First-principles data

Task: estimate the r²SCAN+U result for monoclinic YCoF<sub>5</sub> [C2/c].
Answer: magnetic moment per atom 0.00 μB per atom